crystal	symmetry	case	method	remark	result
D019 Ti3Al(0001) grown on low-temperature CrI3(0001)	-	-	r2SCAN+rVV10	this method failed a lab check: work of separation	work of separation per unit area 1.71 J m⁻²
hexagonal PbI2(0001) [4H polytype] grown on α-NaFeO2-type KBiS2(10-14)	-	-	r2SCAN+rVV10	-	work of separation per unit area 0.223 J m⁻²; minimum interfacial distance 3.50 angstrom; dipole-induced potential shift at the interface 0.0267 eV
face-centered cubic Pt(110) grown on chalcopyrite MgGeP2(110)	-	-	r2SCAN+rVV10	-	minimum interfacial distance 2.24 angstrom; dipole-induced potential shift at the interface 0.850 eV
Zn0.3125Cd0.6875Se/Zn0.125Mg0.875S0.5Se0.5 on InP(001)	-	-	HSE06 + spin-orbit coupling	-	conduction band offset of Zn0.125Mg0.875S0.5Se0.5 with respect to Zn0.3125Cd0.6875Se 1.04 eV; valence band offset of Zn0.3125Cd0.6875Se with respect to Zn0.125Mg0.875S0.5Se0.5 0.942 eV; computed Eg(Zn0.3125Cd0.6875Se) 1.56 eV; computed Eg(Zn0.125Mg0.875S0.5Se0.5) 3.54 eV
V5CuB6	Amm2	-	r2SCAN	-	work of adhesion to MgO(001) (r2SCAN) 2.42 J m⁻²; r2SCAN ratio of work of adhesion on MgO(001) to work of cohesion 0.37
orthorhombic MgTi2O5(001) grown on monoclinic V2O5(001)	-	-	r2SCAN+rVV10 with HSE06 band edges	-	valence band offset of MgTi2O5 with respect to V2O5 1.96 eV; conduction band offset of MgTi2O5 with respect to V2O5 3.58 eV
Pm-3m LaZn(110) on Fm-3m CdF2(110)	-	-	r2SCAN+rVV10 with HSE06 band edges	this method failed a lab check: a barrier's change between two metals on one substrate	electron Schottky barrier 0.230 eV; hole Schottky barrier 4.99 eV
ZrSi2 contact to GaP(001)	-	-	r2SCAN with HSE06 band edges	this method failed a lab check: a barrier's change between two contacts on one III–V crystal; this method failed a lab check: a barrier's change between two nitrides or other such compounds on Si or Ge	electron Schottky barrier 1.13 eV; hole Schottky barrier 1.10 eV
tetragonal NbAs(101) grown on cubic BaSnO3(110), lattice match 2	-	-	r2SCAN+rVV10	-	minimum interfacial distance 1.86 angstrom; dipole-induced potential shift at the interface -0.113 eV
In0.875Ga0.125As0.4375P0.5625/In0.3125Al0.6875As0.75P0.25 on InP(001)	-	-	HSE06 + spin-orbit coupling	-	conduction band offset of In0.3125Al0.6875As0.75P0.25 with respect to In0.875Ga0.125As0.4375P0.5625 0.665 eV; valence band offset of In0.875Ga0.125As0.4375P0.5625 with respect to In0.3125Al0.6875As0.75P0.25 0.111 eV; computed Eg(In0.875Ga0.125As0.4375P0.5625) 0.939 eV; computed Eg(In0.3125Al0.6875As0.75P0.25) 1.72 eV
tetragonal FeF2(110) grown on tetragonal MnF2(110)	-	-	r2SCAN+rVV10 with HSE06 band edges	-	valence band offset of FeF2 with respect to MnF2 1.38 eV; conduction band offset of FeF2 with respect to MnF2 0.272 eV
cubic Laves phase PrMg2(100) grown on cubic SrSe(100)	-	-	r2SCAN+rVV10	-	minimum interfacial distance 2.59 angstrom; dipole-induced potential shift at the interface 0.926 eV
W(110)/C-terminated MoC(0001) (tungsten carbide type) stack	-	-	r2SCAN+rVV10	-	interface separation energy 8.56 J m⁻²; Wad (capped at 2γ_metal) 7.82 J m⁻²; angle of contact 0 deg; interfacial distance 1.42 angstrom
α-Ti3AlC2(0001)/cubic GaN(111)A Schottky contact	-	-	r2SCAN+rVV10 with HSE06 band edges	this method failed a lab check: a barrier's change between two metals on one substrate	electron Schottky barrier 1.41 eV; hole Schottky barrier 1.59 eV
cubic ZrN(100) grown on B1 KF(100)	-	-	r2SCAN+rVV10	-	minimum interfacial distance 2.35 angstrom; dipole-induced potential shift at the interface 2.34 eV
trigonal MgI2(0001) grown on hexagonal BN(0001)	-	-	r2SCAN+rVV10 with HSE06 band edges	-	valence band offset of MgI2 with respect to BN -0.0583 eV; conduction band offset of MgI2 with respect to BN -1.44 eV
cubic KMgF3(100) grown on orthorhombic Bi2TeO5(100)	-	-	r2SCAN+rVV10	-	work of separation per unit area 0.770 J m⁻²; minimum interfacial distance 2.18 angstrom; dipole-induced potential shift at the interface 0.581 eV
Au2Ca4O9	P-3c1	partner: Ag(111)	r2SCAN+rVV10	-	work of adhesion to Ag(111) (r2SCAN+rVV10) 1.34 J m⁻²
Pt(111)/MgO(001) (rock salt type) stack	-	-	r2SCAN+rVV10	-	interfacial distance 2.54 angstrom
Fm-3m Cu(100) on P4/mmm MnPd(001)	-	-	r2SCAN+rVV10	-	work of separation per unit area 3.04 J m⁻²; minimum interfacial distance 2.41 angstrom; contact potential across the interface -0.0333 eV
cubic TmMg(110)/hexagonal AlN(11-20) Schottky contact	-	-	r2SCAN+rVV10 with HSE06 band edges	this method failed a lab check: a barrier's change between two metals on one substrate; 4f levels left out	electron Schottky barrier 2.32 eV; hole Schottky barrier 3.33 eV
cubic Ar(100) grown on monoclinic Al2O3(100)	-	-	r2SCAN+rVV10 with HSE06 band edges	-	valence band offset of Ar with respect to Al2O3 -3.06 eV; conduction band offset of Ar with respect to Al2O3 0.715 eV
Ca0.5Pb0.5TiO3–NaSbO3 heterointerface grown on LSAT(001)	-	-	a dielectric-dependent hybrid + spin-orbit coupling	this method failed a lab check: barrier for electrons	conduction band offset of NaSbO3 with respect to Ca0.5Pb0.5TiO3 -1.00 eV
C2/c Nb2O5(100) on 4H SiC(11-20)	-	-	r2SCAN+rVV10 with HSE06 band edges	-	valence band offset of Nb2O5 with respect to SiC -2.10 eV; conduction band offset of Nb2O5 with respect to SiC -1.13 eV
Zn2Cr7SbSe2S6	P-31m	(0001) surface	r2SCAN	-	work function φ 4.46 eV
Sn2Zr6O	Fm-3m	-	r2SCAN	the magnetic order is undecided	magnetic moment 0.10 μ_B/atom
amorphous PScO4 on GaN	-	-	r2SCAN	a learned potential made the glass	dielectric layer mass density 2.58 g/cm³; insulator ε∞ 2.66
Pt(111) on SrMoO4(112) (scheelite structure)	-	-	r2SCAN+rVV10	-	interfacial distance 1.92 angstrom
Ti3MgN	Pm-3m	-	r2SCAN	-	density ρ 4.14 g/cm³; energy relative to competing phases 97 meV/atom; crystal binding energy relative to isolated atoms 4.89 eV atom⁻¹; N(EF) 0.59 per eV per atom
trigonal Sm2O2S(01-11) grown on orthorhombic perovskite YScO3(001)	-	-	r2SCAN+rVV10	-	work of separation per unit area 1.15 J m⁻²; minimum interfacial distance 2.30 angstrom; dipole-induced potential shift at the interface -0.379 eV
Hf3PdO8	P2	-	r2SCAN	-	bulk modulus K 193 GPa
tetragonal LaOCl(001) grown on tetragonal LaOF(001)	-	-	r2SCAN+rVV10	-	work of separation per unit area 1.26 J m⁻²; minimum interfacial distance 2.47 angstrom; dipole-induced potential shift at the interface 0.397 eV